hybrid DFT (HSE06) run on orthorhombic Na2 Se4 Si1 Zn1 in Fmm2, #42 finished: computed band gap = 2.05 eV
r2SCAN+rVV10 run on MnWO4 in Cmcm, neutral Mn interstitial, 36-atom cell (remark: not the ground state) finished: net spin moment of the cell = 33 μB, largest spin moment on one atom = 4.337 μB